First-principles data

Within r²SCAN, ClF4Ge2IK2 (space group Pm, #6) is found to have a formation energy of -2.15 eV atom⁻¹. HfZrNi4 (space group P-3m1) was studied in rev-vdW-DF2 (remark: doubtful: it includes the strain energy of another functional's geometry), where its formation energy equals -0.46 eV atom⁻¹. NaHgF3 (space group R3c) was studied in GGA-PBEsol, where its formation energy equals -1.95 eV atom⁻¹. PbSe3Sn2 (space group Immm, #71) was studied in r²SCAN, where its formation energy equals -0.50 eV atom⁻¹. Ta2Ni2Al (space group P4/mbm) was studied in MACE-MPA-0 (machine-learned potential), where its formation energy equals -0.31 eV atom⁻¹. Ga3Y2 (space group Cmcm, #63) was studied in PET-OMat-S (machine-learned potential), where its formation energy equals -0.66 eV atom⁻¹. AsAu2K (space group Cmcm, #63) was studied in SCAN (remark: doubtful: it includes the strain energy of another functional's geometry), where its formation energy equals -0.46 eV atom⁻¹. EuOF (space group R-3m) was studied in SevenNet-l3i5 (machine-learned potential), where its formation energy equals -3.21 eV atom⁻¹. Within r²SCAN, AgCu3Pd2 (space group I4/mmm, #139) is found to have a formation energy of -0.08 eV atom⁻¹. Pb4PdPtSr2 (space group Amm2, #38) was studied in MS1 (remark: doubtful: it includes the strain energy of another functional's geometry), where its formation energy equals -0.60 eV atom⁻¹. Within optB88-vdW, Ti2Se (space group P63/mmc) is found to have a formation energy of -0.73 eV atom⁻¹. Within PET-OMAD-S (machine-learned potential), CuTe3TiTl (space group P2_1/m, #11) is found to have a formation energy of -0.45 eV atom⁻¹. Rh2Al2Sn (space group P-3m1) was studied in RPA@r²SCAN, where its formation energy equals -0.67 eV atom⁻¹. C2N2O6Se2 (space group C2/c, #15) was studied in r²SCAN+D3(BJ)-ATM, where its formation energy equals -0.18 eV atom⁻¹. Within HSE, C5Ge3Si4 (space group P3m1, #156) (remark: doubtful: it includes the strain energy of another functional's geometry) is found to have a formation energy of 0.69 eV atom⁻¹. CdMg3S3Se (space group Pmm2, #25) was studied in PET-OMAD-S (machine-learned potential), where its formation energy equals -1.17 eV atom⁻¹.